At the r2SCAN meta-GGA level, the (100) surface of Mg5Pt3 (I4/mcm) (10.2 Å film) (remark: doubtful) shows a density of states within about 0.2 eV of the Fermi energy of 0.367 states/eV per atom.

According to optPBE-vdW, wurtz-stannite Li2CdGeO4 has a median optical transition energy of 8.604 eV.